When an In atom (bonded to 5 O at 2.03 to 2.48 Å) in amorphous In-Ga-Zn oxide (In:Ga:Zn = 3:1:1) (defect-free, quenched sample 5) is calculated with HSE06 on r²SCAN geometries (remark: such values missed their lab check, which had only other elements; a learned potential made the glass), the quadrupole coupling C_Q of ¹¹⁵In is 286 MHz. When gaseous WH6 (name: tungsten hexahydride) is calculated with binary-encounter-Bethe (BEB) theory on G0W0 levels//ωB97X-D3(BJ) (remark: not checked against measurements), the electron-impact ionization rate coefficient (Maxwellian electrons, kT = 2 eV) is 2.4e-16 m³/s, the electron-impact ionization rate coefficient (Maxwellian electrons, kT = 3 eV) is 2.2e-15 m³/s, the electron-impact ionization rate coefficient (Maxwellian electrons, kT = 5 eV) is 1.4e-14 m³/s and the electron-impact ionization rate coefficient (Maxwellian electrons, kT = 10 eV) is 7.1e-14 m³/s.